Relaxed structures from a DFT study of Mo on Al's site near the interface of amorphous Al2O3 on amorphous InGa3Zn2O8

They can include metastable forms and reference structures, such as a clean host or a free molecule. Learned potentials proposed many of the starting structures, and made any amorphous part.

A periodic cell (Al51Ga30In10MoO158Zn20, charge +3), relaxed in HSE06:
270
Lattice="11 0 0 0 11 0 0 0 25.3497" pbc="T T T"
O 7.858 9.37 0.21
Ga 8.331 3.93 0.259
O 0.287 9.923 0.279
In 2.534 3.906 0.415
Zn 7.446 0.286 0.599
O 5.589 7.197 0.63
Zn 3.615 0.701 0.694
Ga 5.54 5.246 0.922
Ga 3.467 7.35 0.949
Ga 9.586 9.107 0.915
O 3.69 5.478 1.115
O 8.964 5.498 1.087
O 5.842 3.205 1.192
In 10.997 6.212 1.228
O 1.538 7.733 1.157
O 8.998 2.872 1.618
O 0.383 1.025 1.748
O 3.012 2.326 1.686
Zn 10.942 2.905 1.684
O 3.303 10.138 1.752
Zn 1.468 9.681 1.874
O 9.001 10.541 2.132
O 6.286 0.362 2.171
O 0.766 4.506 2.341
O 9.89 7.799 2.314
Ga 6.06 2.1 2.604
O 6.016 5.527 2.747
Zn 8.316 6.431 2.707
O 3.968 7.831 2.724
O 7.26 8.018 3.041
Ga 10.313 0.387 3.102
Zn 8.665 3.696 3.278
Ga 5.64 7.295 3.294
Ga 3.895 9.911 3.448
In 7.314 10.019 3.42
Ga 2.842 2.027 3.46
O 0.387 9.838 3.571
O 4.674 2.554 3.857
Zn 4.798 4.586 3.864
O 0.975 6.752 3.89
Ga 10.722 8.085 3.946
O 7.284 2.441 3.95
Ga 1.287 4.854 4.068
O 2.909 0.376 4.162
Zn 2.837 7.152 4.237
O 10.036 1.811 4.279
O 8.718 5.28 4.268
O 5.461 9.796 4.39
O 1.774 2.967 4.586
O 3.137 5.225 4.657
O 3.001 8.915 4.997
O 8.589 10.676 4.964
O 5.206 7.228 5.126
Zn 1.617 10.302 5.054
Ga 8.346 1.528 5.19
Ga 5.513 2.478 5.547
O 5.934 4.28 5.593
O 10.109 8.06 5.654
Zn 10.765 2.92 5.801
O 0.566 4.724 5.822
Ga 4.66 8.855 5.921
O 6.713 1.254 6.217
In 7.84 5.024 6.152
O 8.813 2.909 6.447
Zn 4.856 5.862 6.378
In 2.485 3.892 6.482
Zn 10.785 6.347 6.589
O 4.074 2.436 6.743
In 9.114 9.577 6.678
O 0.707 10.351 6.71
O 4.58 10.437 6.982
O 7.126 9.179 7.27
Ga 6.345 10.827 7.363
Zn 1.748 0.705 7.529
O 0.99 2.492 7.457
O 9.196 5.765 7.455
O 6.347 5.979 7.648
O 1.309 7.079 7.569
O 3.674 5.081 7.726
O 4.281 8.031 7.72
Ga 0.901 8.808 7.769
O 8.866 0.298 8.067
In 8.017 2.235 8.333
Ga 4.483 1.91 8.453
O 10.144 8.943 8.474
Zn 2.955 6.743 8.6
Ga 3.918 9.741 8.634
O 6.142 1.127 8.741
In 6.208 7.792 8.752
O 3.169 0.722 8.853
Ga 5.441 4.81 8.921
O 2.127 9.421 8.95
O 7.115 3.946 9.095
Ga 0.343 2.661 9.2
Zn 8.749 5.149 9.195
O 9.621 3.18 9.539
O 4.469 3.276 9.674
O 5.471 9.623 9.676
Ga 9.592 10.9 9.744
Ga 9.548 7.873 9.84
O 0.208 0.875 9.857
O 4.888 6.281 9.933
O 7.841 7.223 9.916
O 1.539 3.855 9.967
Zn 1.909 10.988 10.238
O 10.176 6.235 10.31
Zn 6.304 0.178 10.564
O 8.223 0.874 10.66
O 2.334 6.916 10.742
Ga 3.078 3.267 10.855
O 9.79 9.418 10.959
In 0.865 5.497 11.111
O 2.896 9.82 11.379
In 8.934 2.624 11.526
O 2.457 1.656 11.559
Zn 7.661 6.344 11.687
Ga 4.255 6.424 11.677
O 3.435 4.665 12.035
Ga 2.171 8.324 12
O 5.296 0.965 12.066
O 10.8 3.784 12.074
O 8.066 4.459 12.084
O 5.928 6.941 12.382
Zn 3.738 0.009 12.576
Ga 1.195 1.232 12.829
Ga 9.766 8.962 12.753
O 0.532 8.152 12.943
O 10.387 1.603 13.027
O 8.366 7.81 12.959
O 3.449 7.508 13.067
Ga 6.111 1.781 13.437
O 0.676 5.478 13.35
Ga 6.612 8.247 13.529
O 7.955 2.095 13.567
O 1.983 10.849 13.646
O 5.886 3.603 13.663
Al 7.608 4.122 13.739
Zn 4.08 4.197 13.746
Mo 0.036 3.744 13.845
O 6.483 10.044 13.828
O 1.55 2.693 13.95
O 9.714 10.086 14.233
Al 0.682 6.973 14.295
Ga 9.298 0.961 14.518
O 9.384 4.035 14.522
O 7.43 5.601 14.753
Al 3.745 7.548 14.887
O 4.189 5.723 15.027
O 5.77 7.623 15.137
O 5.504 1.357 15.175
O 10.245 7.259 15.222
O 3.438 9.295 15.235
O 2.071 6.84 15.297
Al 2.064 10.414 15.364
Al 6.429 10.821 15.381
O 3.3 3.451 15.545
O 10.569 2.176 15.584
O 0.888 4.339 15.612
Al 5.852 5.825 15.661
Al 9.928 9.019 15.711
Al 2.589 5.191 15.848
Al 8.669 6.524 15.757
O 8.081 0.362 15.902
Al 1.625 2.584 15.874
O 2.278 0.999 16.082
O 8.297 8.298 16.075
O 0.57 9.675 16.091
Al 4.805 2.702 16.222
Al 9.695 3.51 16.497
O 5.813 4.159 16.508
O 5.756 9.785 16.596
O 9.012 5.143 16.845
Al 6.653 8.245 16.789
O 8.069 2.825 16.946
Al 4.116 9.306 16.949
O 6.836 6.388 17.138
O 4.099 7.571 17.061
Al 7.339 4.418 17.382
Al 7.985 1.161 17.526
O 2.607 5.283 17.59
O 2.802 10.191 17.56
O 4.338 1.944 17.701
O 1.569 2.66 17.761
Al 1.07 9.603 17.866
Al 2.708 1.016 17.965
O 10.304 3.443 18.204
Al 2.897 6.944 18.178
O 1.457 7.924 18.237
O 6.578 0.585 18.356
O 9.463 0.834 18.431
O 10.32 9.119 18.354
Al 1.337 4.365 18.477
O 6.946 8.502 18.515
O 0.966 0.281 18.599
Al 10.982 1.839 18.63
O 0.196 5.692 18.602
Al 9.548 5.04 19.019
Al 7.345 6.813 18.982
Al 10.825 7.425 19.021
O 7.609 4.754 19.085
O 9.085 6.82 19.081
Al 5.202 1.512 19.245
Al 9.559 10.316 19.417
O 4.682 9.326 19.464
Al 6.428 9.954 19.549
O 3.406 0.909 19.681
O 3.531 6.753 19.782
O 2.011 4.269 20.143
O 6.022 6.387 20.078
O 6.066 2.835 20.176
O 8.063 10.238 20.245
O 0.579 1.963 20.286
Al 1.101 0.197 20.515
Al 4.95 7.816 20.523
O 5.685 0.388 20.619
Al 6.205 4.635 20.557
O 2.138 9.735 20.572
O 9.907 4.697 20.716
O 0.264 7.448 20.733
Al 3.848 10.425 20.675
O 10.526 10.44 20.837
Al 3.062 5.515 20.917
Al 1.436 3.041 21.315
O 6.356 8.747 21.253
O 4.473 4.568 21.409
Al 6.686 1.679 21.554
Al 0.166 5.809 21.625
Al 1.789 8.178 21.554
O 3.704 8.272 21.813
Al 7.699 9.654 21.887
O 8.356 2.38 21.951
O 7.272 4.892 22.024
O 1.924 6.297 21.997
Al 8.932 4.223 22.125
O 1.117 0.457 22.296
O 2.801 2.453 22.291
O 0.563 4.033 22.432
O 3.971 10.918 22.492
Al 10.704 10.252 22.631
Al 4.252 3.369 22.687
O 9.17 9.092 22.72
O 7.097 0.141 22.757
O 9.86 5.979 22.845
O 5.72 2.428 22.865
O 0.891 8.877 23.037
Al 2.585 0.832 23.075
O 5.082 6.437 23.3
Al 6.64 5.794 23.417
Al 4.28 7.944 23.431
Al 9.332 7.494 23.54
Al 5.449 10.837 23.493
Al 8.767 1.741 23.564
O 10.074 0.573 23.91
O 9.345 3.603 23.921
O 7.644 7.151 23.966
O 5.511 9.144 24.019
Al 0.109 3.999 24.092
O 4.138 3.49 24.441
O 2.974 8.062 24.602
O 2.18 0.574 24.725
Al 5.78 2.583 24.769
O 6.71 4.627 24.806
Al 1.135 8.425 24.773
O 5.215 0.841 24.927
O 7.592 1.958 24.875
O 0.98 5.189 25.014
O 10.344 7.738 24.977
Al 6.654 8.212 25.014
O 0.609 2.636 25.093
Al 0.481 0.782 25.253

A periodic cell (Al51Ga30In10MoO158Zn20, charge +3), relaxed in HSE06:
270
Lattice="11 0 0 0 11 0 0 0 25.3497" pbc="T T T"
O 7.864 9.376 0.206
Ga 8.331 3.938 0.26
O 0.28 9.925 0.277
In 2.532 3.915 0.42
Zn 7.478 0.298 0.616
O 5.586 7.207 0.624
Zn 3.605 0.701 0.687
Ga 5.54 5.257 0.922
Ga 3.462 7.359 0.949
Ga 9.585 9.106 0.918
O 3.69 5.487 1.113
O 8.962 5.505 1.091
O 5.842 3.212 1.193
In 10.995 6.216 1.224
O 1.533 7.738 1.154
O 8.997 2.877 1.617
O 3.003 2.326 1.681
Zn 10.941 2.905 1.682
O 3.292 10.139 1.746
O 0.373 1.023 1.751
Zn 1.455 9.687 1.879
O 8.997 10.549 2.129
O 6.289 0.366 2.167
O 0.769 4.508 2.332
O 9.889 7.802 2.317
Ga 6.061 2.104 2.603
O 6.016 5.537 2.746
Zn 8.314 6.425 2.722
O 3.966 7.838 2.723
O 7.263 8.02 3.044
Ga 10.304 0.391 3.113
Zn 8.673 3.685 3.289
Ga 5.639 7.305 3.296
Ga 3.883 9.91 3.444
In 7.309 10.023 3.423
Ga 2.84 2.027 3.456
O 0.38 9.843 3.581
O 4.67 2.558 3.849
Zn 4.799 4.589 3.859
O 0.972 6.754 3.887
O 7.282 2.441 3.954
Ga 10.72 8.086 3.953
Ga 1.284 4.855 4.062
O 2.899 0.376 4.157
Zn 2.834 7.153 4.234
O 10.025 1.825 4.284
O 8.718 5.271 4.282
O 5.452 9.791 4.381
O 1.769 2.971 4.576
O 3.135 5.226 4.652
O 2.989 8.916 4.996
O 8.601 10.675 4.955
O 5.195 7.23 5.123
Zn 1.614 10.31 5.071
Ga 8.338 1.524 5.204
Ga 5.513 2.477 5.539
O 5.935 4.28 5.589
O 10.1 8.047 5.662
Zn 10.744 2.935 5.812
O 0.562 4.728 5.815
Ga 4.65 8.856 5.917
O 6.696 1.231 6.19
In 7.841 5.006 6.172
Zn 4.858 5.857 6.37
O 8.799 2.894 6.476
In 2.483 3.887 6.469
Zn 10.774 6.338 6.595
O 4.074 2.447 6.73
In 9.116 9.578 6.678
O 0.672 10.328 6.712
O 4.572 10.435 6.976
O 7.123 9.177 7.265
Ga 6.337 10.824 7.354
O 0.977 2.511 7.457
O 9.204 5.733 7.479
Zn 1.654 0.692 7.588
O 6.343 5.982 7.646
O 1.286 7.066 7.604
O 3.671 5.08 7.718
O 4.273 8.033 7.717
Ga 0.882 8.797 7.79
O 8.861 0.291 8.047
Ga 4.46 1.911 8.438
In 8.012 2.218 8.387
O 10.129 8.947 8.507
Zn 2.962 6.746 8.587
Ga 3.907 9.746 8.627
O 6.118 1.127 8.724
In 6.207 7.795 8.746
O 3.148 0.726 8.844
Ga 5.428 4.809 8.914
O 2.117 9.426 8.953
O 7.098 3.946 9.089
Ga 0.326 2.683 9.194
Zn 8.729 5.145 9.223
O 9.618 3.19 9.591
O 4.446 3.276 9.667
O 5.461 9.62 9.669
Ga 9.592 10.885 9.729
O 0.217 0.864 9.766
O 4.877 6.284 9.926
O 7.838 7.21 9.917
Ga 9.539 7.881 9.884
O 1.517 3.871 9.984
Zn 1.907 0.002 10.247
O 10.162 6.239 10.371
Zn 6.285 0.18 10.548
O 8.196 0.893 10.584
O 2.338 6.951 10.751
Ga 3.065 3.274 10.858
O 9.773 9.431 10.988
In 0.885 5.525 11.098
O 2.914 9.854 11.378
O 2.424 1.679 11.57
In 8.968 2.561 11.574
Zn 7.689 6.335 11.697
Ga 4.265 6.444 11.672
O 3.414 4.684 12.033
Ga 2.187 8.363 12.005
O 5.306 0.992 12.058
O 8.106 4.446 12.076
O 10.834 3.728 12.194
O 5.948 6.935 12.38
Zn 3.715 0.088 12.568
Ga 1.12 1.236 12.816
O 10.298 1.256 12.828
Ga 9.774 9.008 12.799
O 8.397 7.808 12.968
O 0.563 8.238 12.984
O 3.474 7.538 13.058
O 0.676 5.602 13.347
Ga 6.13 1.796 13.431
Ga 6.641 8.246 13.522
O 7.978 2.124 13.583
O 5.899 3.616 13.647
O 2.009 10.907 13.648
Al 7.618 4.141 13.726
Zn 4.097 4.205 13.726
O 6.514 10.046 13.806
Mo 0.068 3.922 13.926
O 1.451 2.682 13.963
Al 0.717 7.079 14.34
O 9.704 10.041 14.332
Ga 9.322 0.929 14.484
O 9.388 4.132 14.534
O 7.427 5.617 14.748
Al 3.785 7.58 14.865
O 4.209 5.74 15
O 5.776 7.637 15.127
O 5.507 1.357 15.16
O 3.464 9.325 15.231
O 2.118 6.881 15.312
O 10.281 7.256 15.293
Al 2.081 10.436 15.343
Al 6.445 10.819 15.358
O 3.311 3.453 15.518
O 10.519 2.211 15.557
O 0.973 4.419 15.595
Al 5.86 5.836 15.654
Al 8.686 6.511 15.757
Al 9.941 9.007 15.831
O 8.076 0.373 15.892
Al 1.636 2.6 15.856
Al 2.654 5.228 15.853
O 2.268 1.011 16.1
O 8.294 8.265 16.1
O 0.625 9.66 16.084
Al 4.81 2.698 16.211
Al 9.591 3.458 16.516
O 5.784 4.173 16.497
O 5.782 9.794 16.588
Al 6.647 8.237 16.802
O 8.973 5.119 16.856
Al 4.139 9.334 16.934
O 7.972 2.811 16.952
O 4.143 7.602 17.074
O 6.803 6.38 17.156
Al 7.289 4.428 17.404
Al 7.959 1.141 17.522
O 2.681 5.309 17.597
O 2.834 10.203 17.58
O 4.335 1.955 17.699
O 1.542 2.706 17.742
Al 1.106 9.606 17.853
Al 2.711 1.021 17.966
O 10.199 3.393 18.202
Al 2.943 6.977 18.189
O 1.473 7.92 18.232
O 10.312 9.107 18.262
O 6.562 0.57 18.368
O 9.454 0.806 18.405
Al 1.426 4.392 18.48
O 6.956 8.502 18.526
O 0.969 0.292 18.578
Al 10.958 1.844 18.622
O 0.211 5.649 18.56
Al 9.552 5.008 18.996
Al 7.353 6.809 18.989
O 9.103 6.802 19.046
Al 10.842 7.394 18.983
O 7.591 4.762 19.1
Al 5.198 1.516 19.25
Al 9.559 10.289 19.384
O 4.691 9.331 19.48
Al 6.431 9.959 19.555
O 3.404 0.921 19.684
O 3.542 6.766 19.801
O 6.032 6.401 20.096
O 6.06 2.843 20.177
O 2.04 4.276 20.152
O 8.074 10.234 20.24
O 0.584 1.971 20.268
Al 1.107 0.201 20.495
Al 4.963 7.827 20.544
O 5.686 0.397 20.629
Al 6.209 4.643 20.565
O 2.143 9.738 20.555
O 9.911 4.704 20.703
O 0.276 7.44 20.697
Al 3.852 10.43 20.68
O 10.541 10.415 20.798
Al 3.075 5.53 20.941
Al 1.436 3.044 21.311
O 6.362 8.761 21.27
O 4.48 4.574 21.423
Al 1.792 8.184 21.543
Al 6.686 1.691 21.554
Al 0.163 5.815 21.616
O 3.702 8.288 21.819
O 8.357 2.389 21.945
Al 7.706 9.668 21.889
O 7.276 4.897 22.029
O 1.918 6.307 22.001
Al 8.938 4.232 22.121
O 1.112 0.461 22.275
O 2.797 2.456 22.293
O 0.558 4.036 22.424
O 3.968 10.925 22.493
Al 10.706 10.254 22.61
Al 4.25 3.368 22.692
O 9.178 9.099 22.71
O 7.107 0.155 22.76
O 9.856 5.993 22.828
O 5.721 2.431 22.868
O 0.889 8.88 23.025
Al 2.576 0.833 23.07
O 5.085 6.456 23.288
Al 6.64 5.804 23.418
Al 4.281 7.961 23.437
Al 9.332 7.501 23.536
Al 5.451 10.852 23.495
Al 8.76 1.742 23.558
O 10.074 0.576 23.895
O 9.343 3.612 23.918
O 7.644 7.162 23.964
O 5.511 9.159 24.023
Al 0.109 3.994 24.089
O 4.136 3.498 24.443
O 2.97 8.071 24.601
O 2.168 0.568 24.717
Al 5.777 2.588 24.775
O 6.709 4.638 24.807
Al 1.132 8.431 24.768
O 5.204 0.853 24.925
O 7.592 1.963 24.876
O 0.977 5.188 25.009
O 10.346 7.739 24.972
Al 6.655 8.224 25.014
O 0.604 2.633 25.09
Al 0.472 0.781 25.252

A periodic cell (Al51Ga30In10MoO158Zn20, charge +2, net moment 1 μB), relaxed in HSE06:
270
Lattice="11 0 0 0 11 0 0 0 25.3497" pbc="T T T"
O 7.86 9.369 0.204
Ga 8.333 3.929 0.259
O 0.272 9.913 0.273
In 2.529 3.907 0.415
Zn 7.476 0.293 0.627
O 5.588 7.201 0.636
Zn 3.599 0.688 0.682
Ga 5.538 5.255 0.931
Ga 9.578 9.098 0.918
Ga 3.45 7.351 0.965
O 3.685 5.479 1.112
O 8.953 5.498 1.096
O 5.824 3.207 1.193
In 10.985 6.206 1.226
O 1.521 7.729 1.161
O 9.003 2.867 1.611
O 0.359 1.006 1.749
O 2.99 2.313 1.673
Zn 10.947 2.892 1.678
O 3.283 10.124 1.741
Zn 1.441 9.691 1.883
O 8.983 10.544 2.127
O 6.282 0.366 2.174
O 0.763 4.501 2.329
O 9.877 7.797 2.313
Ga 6.055 2.106 2.607
Zn 8.3 6.413 2.732
O 3.951 7.825 2.735
O 6.001 5.538 2.759
Ga 10.284 0.389 3.121
O 7.254 8.013 3.059
Zn 8.696 3.666 3.294
Ga 5.627 7.307 3.32
Ga 3.865 9.898 3.445
In 7.296 10.019 3.435
Ga 2.833 2.027 3.453
O 0.368 9.843 3.582
O 4.66 2.559 3.847
O 7.279 2.451 3.946
Zn 4.785 4.593 3.877
O 0.952 6.747 3.886
Ga 10.704 8.086 3.951
O 2.884 0.37 4.143
Ga 1.271 4.844 4.065
O 10.003 1.841 4.276
O 8.707 5.256 4.282
Zn 2.811 7.15 4.255
O 5.436 9.764 4.374
O 1.762 2.971 4.567
O 3.116 5.227 4.655
O 8.611 10.68 4.942
O 2.971 8.918 4.999
O 5.172 7.224 5.143
Zn 1.603 10.323 5.082
Ga 8.312 1.524 5.211
Ga 5.49 2.473 5.544
O 5.913 4.278 5.601
O 10.058 8.041 5.645
Zn 10.716 2.926 5.829
O 0.536 4.717 5.811
Ga 4.628 8.852 5.935
O 6.656 1.192 6.138
In 7.818 4.992 6.173
Zn 4.823 5.86 6.399
O 8.766 2.878 6.492
In 2.457 3.883 6.486
Zn 10.751 6.34 6.58
O 4.055 2.454 6.728
In 9.106 9.582 6.682
O 0.623 10.316 6.697
O 4.551 10.435 6.974
O 7.102 9.179 7.242
O 0.963 2.488 7.43
Ga 6.319 10.826 7.358
O 9.179 5.738 7.46
O 1.283 7.07 7.549
Zn 1.586 0.648 7.656
O 3.636 5.089 7.73
O 6.317 5.993 7.659
O 4.237 8.036 7.744
Ga 0.857 8.785 7.784
O 8.847 0.285 8.056
Ga 4.447 1.922 8.434
In 8.027 2.224 8.452
O 10.111 8.936 8.502
Zn 2.904 6.729 8.647
Ga 3.881 9.763 8.633
O 6.117 1.153 8.702
In 6.18 7.815 8.751
O 3.144 0.735 8.851
Ga 5.434 4.822 8.936
O 2.076 9.474 8.926
O 7.111 3.974 9.098
Ga 0.349 2.701 9.181
Zn 8.743 5.145 9.214
O 9.648 3.215 9.572
O 5.462 9.666 9.642
O 0.235 0.868 9.72
O 4.467 3.286 9.661
Ga 9.593 10.911 9.743
O 1.567 3.902 9.884
Ga 9.496 7.918 9.899
O 4.86 6.291 9.954
O 7.785 7.296 9.953
Zn 1.917 0.02 10.289
O 10.075 6.249 10.348
Zn 6.296 0.217 10.539
O 8.216 0.974 10.563
O 2.195 6.918 10.675
Ga 3.066 3.309 10.836
O 9.768 9.465 10.999
In 0.774 5.455 11.09
O 2.936 9.818 11.354
O 2.434 1.706 11.537
In 9.102 2.585 11.624
Zn 7.775 6.332 11.707
Ga 4.362 6.386 11.726
Ga 2.183 8.306 11.928
O 3.483 4.667 12.042
O 5.327 0.981 12.064
O 10.954 3.661 12.112
O 8.17 4.454 12.114
O 6.021 6.892 12.42
Zn 3.711 0.093 12.538
O 10.304 1.151 12.817
Ga 1.117 1.352 12.809
Ga 9.811 9.062 12.829
O 3.487 7.498 12.999
O 8.458 7.816 12.979
O 0.599 8.307 12.999
O 0.647 5.681 13.281
Ga 6.174 1.793 13.423
Ga 6.702 8.228 13.543
O 8.015 2.129 13.608
O 5.927 3.612 13.647
O 2.021 10.977 13.594
Al 7.652 4.125 13.749
Zn 4.097 4.142 13.75
O 6.552 10.026 13.806
O 1.454 2.725 13.995
Mo 0.08 4.027 13.951
Al 0.724 7.114 14.326
O 9.707 10.026 14.404
Ga 9.38 0.926 14.532
O 9.405 4.117 14.605
O 7.45 5.608 14.773
Al 3.785 7.546 14.816
O 4.218 5.719 14.998
O 5.532 1.343 15.147
O 5.777 7.621 15.123
O 3.448 9.305 15.169
O 2.13 6.855 15.282
O 10.312 7.252 15.332
Al 2.077 10.447 15.257
Al 6.472 10.809 15.351
O 3.345 3.431 15.528
O 10.504 2.089 15.67
O 0.999 4.364 15.704
Al 5.869 5.818 15.654
Al 1.637 2.577 15.848
Al 8.722 6.493 15.764
O 8.075 0.366 15.917
Al 2.654 5.203 15.865
Al 9.958 8.995 15.917
O 2.298 0.983 16.084
O 8.291 8.229 16.113
O 0.678 9.642 16.053
Al 4.837 2.677 16.203
Al 9.633 3.444 16.514
O 5.813 4.149 16.492
O 5.783 9.783 16.569
Al 6.638 8.218 16.801
Al 4.131 9.325 16.848
O 8.988 5.118 16.902
O 8.012 2.816 17.005
O 4.135 7.605 17.067
O 6.775 6.364 17.18
Al 7.302 4.425 17.413
Al 7.976 1.137 17.53
O 2.674 5.304 17.611
O 2.888 10.193 17.6
O 4.373 1.935 17.693
O 1.593 2.645 17.758
Al 1.155 9.61 17.808
Al 2.744 1.014 17.95
O 10.302 3.421 18.198
Al 2.943 6.975 18.185
O 1.477 7.936 18.24
O 10.291 9.112 18.159
O 6.582 0.554 18.382
O 9.468 0.812 18.425
Al 1.368 4.365 18.435
O 6.944 8.498 18.526
O 0.983 0.253 18.574
Al 10.997 1.821 18.59
O 0.209 5.683 18.553
Al 9.553 5.033 18.973
Al 7.343 6.808 18.992
Al 10.843 7.406 18.969
O 7.593 4.768 19.113
O 9.096 6.827 19.057
Al 5.217 1.509 19.248
Al 9.568 10.275 19.357
O 4.711 9.326 19.537
Al 6.439 9.956 19.55
O 3.426 0.922 19.682
O 3.538 6.769 19.802
O 2.002 4.265 20.125
O 6.03 6.4 20.112
O 6.067 2.843 20.177
O 8.088 10.203 20.234
O 0.583 1.934 20.259
Al 1.109 0.173 20.484
O 5.707 0.4 20.64
Al 6.212 4.643 20.565
Al 4.965 7.823 20.571
O 2.168 9.732 20.576
O 9.904 4.709 20.684
O 0.276 7.45 20.687
Al 3.863 10.443 20.68
O 10.556 10.359 20.774
Al 3.055 5.508 20.905
Al 1.421 3.03 21.288
O 6.374 8.737 21.314
O 4.464 4.566 21.41
Al 1.804 8.168 21.542
Al 6.688 1.697 21.554
Al 0.154 5.812 21.589
O 3.697 8.246 21.847
O 8.36 2.382 21.944
Al 7.716 9.661 21.889
O 7.277 4.885 22.034
O 1.905 6.28 21.981
Al 8.947 4.226 22.112
O 1.103 0.438 22.269
O 2.783 2.447 22.282
O 0.529 4.007 22.41
O 3.972 10.922 22.494
Al 10.711 10.228 22.598
Al 4.239 3.361 22.682
O 9.185 9.089 22.714
O 7.121 0.151 22.771
O 9.856 5.986 22.815
O 5.718 2.433 22.866
O 0.893 8.859 23.027
Al 2.567 0.821 23.061
O 5.087 6.431 23.322
Al 6.646 5.789 23.425
Al 9.333 7.489 23.534
Al 4.281 7.936 23.458
Al 5.455 10.839 23.495
Al 8.746 1.72 23.554
O 10.069 0.563 23.889
O 9.337 3.606 23.919
O 7.648 7.148 23.972
O 5.503 9.148 24.037
Al 0.105 3.977 24.08
O 4.124 3.486 24.435
O 2.966 8.055 24.615
O 2.16 0.554 24.709
Al 5.769 2.585 24.774
O 6.707 4.625 24.815
Al 1.128 8.417 24.772
O 5.2 0.846 24.921
O 7.586 1.955 24.879
O 0.968 5.173 25.004
O 10.343 7.724 24.972
Al 6.654 8.211 25.018
O 0.6 2.618 25.085
Al 0.463 0.768 25.245
